Calculated properties

4H-SiC(112̄0) with 3.7 HF nm⁻² adsorbed on the initially clean surface, simulation cell with a 1.07 nm² cross-section parallel to the surface
functional: r²SCAN+rVV10
remark: from a provisional projection
mean F-Si ICOHP (added F bonded to 1 Si): -8.61 eV
mean F-Si bond order ICOBI (added F bonded to 1 Si): 0.65